MnFePtNi9 [P4mm], -3.6% biaxial strain in the (001) plane | SevenNet-l3i5 (machine-learned potential) | elastic strain energy 23.93 meV per atom | mean in-plane stress σ∥ (positive = tensile) -9.966 GPa
Ca2NiAu3Ga4 [P-4m2], +1.2% biaxial strain in the (100) plane | HSE06 (remark: doubtful) | elastic strain energy 1.436 meV per atom
In₂Ga₃As₂Sb₃ [No. 160], +1.6% isotropic strain within the (0001) plane | r2SCAN | elastic strain energy 5.056 meV per atom | mean in-plane stress σ∥ (positive = tensile) 1.767 GPa
MnSbS₂Br [No. 12], -1% isotropic strain within the (001) plane | MACE-MPA-0 (machine-learned potential) | elastic strain energy 1.031 meV per atom | mean in-plane stress σ∥ (positive = tensile) -0.688 GPa